Formula & Space group & Case & Theory & Remark & Result & expt. \\
\hline
theta-Al$_2$O$_3$ & - & neutral interstitial oxygen (O$_\text{i}$), O-rich limit, 30-atom supercell & GGA-PBEsol & - & defect formation energy 2.03 eV & - \\
NaLiAl2O4 & C2/m & (010) surface, 7.1 Å film & GGA-PBEsol & - & electron affinity 2.17 eV & - \\
ordered W$_{0.5}$Mo$_{0.5}$S$_2$ & P$\bar{6}$m2 & antimony incorporated on the molybdenum sublattice (Sb$_\text{Mo}$), 1 of 4 replaced & r2SCAN+D3(BJ) & - & largest spin moment on one atom 0.218 μB & - \\
TiCoSi & P$\bar{6}$2m & - & GGA-PBE & - & density of states within about 0.4 eV of the Fermi level 0.742 states/eV per atom & - \\
Ag$_3$Sb & Pmm2 & - & PBE+D3(BJ) & - & density of states within about 0.4 eV of the Fermi level 0.303 states/eV per atom & - \\
ordered Hf$_{0.5}$Zr$_{0.5}$Se$_2$(11$\bar{2}$0) & R$\bar{3}$m & 7.4-Å-thick slab & PET-OMat-S (machine-learned potential) & - & surface energy 0.22 J/m2 & - \\
Pt$_2$Al$_3$ & P$\bar{3}$m1 & neutral interstitial platinum (Pt$_\text{i}$), supercell size: 30 atoms & GGA-PBEsol & doubtful & density of states within about 0.4 eV of the Fermi level 0.201 states/eV per atom & - \\
TaW & Cmmm & - & GGA-PBE & - & density of states within about 0.2 eV of the Fermi level 0.762 states/eV per atom; mean Fermi velocity 6.293 10⁵ m/s & - \\
HfMo$_2$Si$_6$(001) & C222 & 19.5-Å-thick slab & GGA-PBEsol & - & theoretical band gap 0.00 eV & - \\
2H-MoS$_2$ & P6$_3$/mmc & neutral sulfur monovacancy (V$_\text{S}$), S-rich limit, 24-atom supercell & PBE+D3(BJ) & - & defect formation energy 3.31 eV & - \\
AlBNP & P3m1 & neutral H interstitial, 36-atom cell & mBJ & doubtful: the moment doesn't fit the electron count, so bands are partly filled on this k-mesh & net spin moment of the cell 0.556 μB; largest spin moment on one atom 0.037 μB & - \\
ScNbSi & Fmmm & - & LAK & - & density of states within about 0.4 eV of the Fermi level 0.480 states/eV per atom & - \\
ordered In$_{0.5}$Ga$_{0.5}$As(100) & C2 & 21.1-Å-thick slab & GGA-PBEsol & - & theoretical band gap 0.42 eV & In0.5Ga0.5As (alloy, F-43m): band gap = 0.72 eV (polycrystal, 300 K, direct, n = 5e16 to 2.5e18 cm-3, photoconductivity) \\
GeSi2N4 & Imma & - & GGA-PBEsol & - & lattice constant a 5.584 Å; lattice constant b 5.604 Å; lattice constant c 7.915 Å & - \\
MgZn5S3Se3 & P3m1 & Al substituting for Zn (site 1 of 5), 1 in 15 & GGA-PBEsol & - & theoretical widest gap near the Fermi level 1.307 eV; theoretical gap between filled and empty levels 0.000 eV & - \\
CaSi$_2$ & - & slab cut parallel to the (11$\bar{2}$0) plane, ≈8 Å thick, Ca → Sr substitution at the outermost Ca sites & r²SCAN & - & density of states within about 0.2 eV of the Fermi level 0.322 states/eV per atom & - \\